First-principles data

crystal & case & theory & assured density-of-states mass of the holes in HSE06 without spin-orbit coupling [mₑ] & least vertical distance from the holes' band to the next, near its edge, in HSE06 without spin-orbit coupling [eV] \\
\hline
chalcopyrite copper thiogallate & carriers: holes & hybrid DFT (HSE06) & 0.84 & 0.04 \\